DFT results

With PET-OMat-S (machine-learned potential), we obtain for Zr3GeO8 in I-42m (+3.6% shear strain between [001] and [110]) an energy relative to the unstrained cell of 1.259 meV/atom and a shear stress of 0.972 GPa. Calculations on Fe4Co4PtNi in Amm2 (-4.5% uniaxial strain along [001]) with SevenNet-l3i5 (machine-learned potential) yield an energy relative to the unstrained cell of 7.693 meV/atom and a uniaxial stress, positive in tension of -4.604 GPa. With r2SCAN+D3(BJ), we obtain for C10H6Se2 in P-1 (+2% biaxial strain in the (001) plane, other dimensions held) an energy relative to the unstrained cell of 0.704 meV/atom and a mean in-plane stress, positive in tension of 0.442 GPa. Calculations on tetragonal PtCu3 in P4/nmm (under biaxial strain of -2.4% in the (001) plane) with PET-MAD-S 1.6 (machine-learned potential) yield an energy relative to the unstrained cell of 5.881 meV/atom and a mean in-plane stress, positive in tension of -3.440 GPa. With r²SCAN, we obtain for cubic double perovskite Ba2YNbO6 (under biaxial strain of +0.8% in the (001) plane) an energy relative to the unstrained cell of 1.721 meV/atom and a mean in-plane stress, positive in tension of 2.525 GPa. Calculations on HgGaCl4 in P-1 (-1.2% uniaxial strain along [100]) with r2SCAN+D3(BJ) yield an energy relative to the unstrained cell of 0.344 meV/atom and a uniaxial stress, positive in tension of -0.234 GPa. With PBEsol, we obtain for orthorhombic Sb2O3 in Pccn (-2.25% strain applied along the [001] axis) an energy relative to the unstrained cell of 2.545 meV/atom and a uniaxial stress, positive in tension of -2.083 GPa. Calculations on hexagonal Ba2SrI6 in P-62m (+1.6% strain applied along the [11-20] axis) with PBEsol yield an energy relative to the unstrained cell of 0.773 meV/atom and a uniaxial stress, positive in tension of 0.404 GPa. Calculations on InGa2TeSe2 in P3m1 (+2% biaxial strain in the (0001) plane) with r2SCAN+D3(BJ) yield an energy relative to the unstrained cell of 6.259 meV/atom and a mean in-plane stress, positive in tension of 1.785 GPa. Calculations on a freestanding sheet of AgF (biaxial strain ε∥ = +2%) with SevenNet-l3i5 (machine-learned potential) yield an energy relative to the unstrained cell of 6.454 meV/atom and a mean in-plane stress, positive in tension of 1.658 N/m. With MACE-MPA-0 (machine-learned potential), we obtain for rhombohedral SrCu6F8 in R-3 ((0001)-plane biaxial strain: +2.25%, cell clamped out of plane) an energy relative to the unstrained cell of 5.048 meV/atom and a mean in-plane stress, positive in tension of 2.595 GPa. Calculations on monoclinic InGaAl3Sb5 in Cm (under biaxial strain of +1.6% in the (001) plane) with PET-OMat-S+D3(BJ) (machine-learned potential) yield an energy relative to the unstrained cell of 3.534 meV/atom and a mean in-plane stress, positive in tension of 1.162 GPa. With r2SCAN+rVV10, we obtain for rhombohedral B3N2As in R32 (under biaxial strain of -0.75% in the (0001) plane) an energy relative to the unstrained cell of 1.804 meV/atom and a mean in-plane stress, positive in tension of -2.950 GPa. Calculations on orthorhombic Sn5STe4 in Imm2 (under biaxial strain of -1.5% in the (100) plane) with r²SCAN yield an energy relative to the unstrained cell of 3.454 meV/atom and a mean in-plane stress, positive in tension of -1.180 GPa. With r²SCAN, we obtain for monoclinic CuHg2AlSe4 in Cm (-1% strain applied along the [001] axis) an energy relative to the unstrained cell of 0.392 meV/atom and a uniaxial stress, positive in tension of -0.450 GPa. Calculations on rhombohedral RaMoF6 in R-3m ((11-20)-plane biaxial strain: +2%, cell clamped out of plane) with r²SCAN (remark: doubtful: the cells may be in different spin or electronic states, so their differences needn't come from the stated change) yield an energy relative to the unstrained cell of -14.87 meV/atom. Calculations on ThSi2-type YSi2 in I41/amd (+3.6% biaxial strain in the (001) plane) with r2SCAN+D3(BJ) (remark: doubtful) yield an energy relative to the unstrained cell of 4.697 meV/atom. With PET-OMAD-S (machine-learned potential), we obtain for Na2BaSrB2O6 in Cm (+2% biaxial strain in the (100) plane, other dimensions held) an energy relative to the unstrained cell of 4.875 meV/atom and a mean in-plane stress, positive in tension of 2.941 GPa. With CHGNet 0.3.0 (machine-learned potential), we obtain for trigonal TiW2CrN4 in P3m1 ((0001)-plane biaxial strain: -3.6%, cell clamped out of plane) an energy relative to the unstrained cell of 44.72 meV/atom and a mean in-plane stress, positive in tension of -23.80 GPa. With PBEsol, we obtain for rhombohedral HgZn3S3Te in R3m (under biaxial strain of +0.8% in the (0001) plane) an energy relative to the unstrained cell of 0.861 meV/atom and a mean in-plane stress, positive in tension of 0.867 GPa. With r2SCAN+rVV10, we obtain for trigonal TiMoSe2Te2 in P3m1 (under biaxial strain of +0.8% in the (0001) plane) an energy relative to the unstrained cell of 1.353 meV/atom and a mean in-plane stress, positive in tension of 1.255 GPa. Calculations on In2Sn7 in P-31m (+1% biaxial strain in the (0001) plane, other dimensions held) with PBEsol (remark: doubtful) yield an energy relative to the unstrained cell of 2.327 meV/atom. With MEAM (force field), we obtain for tetragonal MoPd7 in I4/mmm (under biaxial strain of -2.25% in the (100) plane) an energy relative to the unstrained cell of 8.675 meV/atom and a mean in-plane stress, positive in tension of -4.457 GPa. With PBEsol+D3(BJ), we obtain for trigonal Ga8Se5S3 in P3m1 ((0001)-plane biaxial strain: +2%, cell clamped out of plane) an energy relative to the unstrained cell of 6.738 meV/atom and a mean in-plane stress, positive in tension of 2.534 GPa.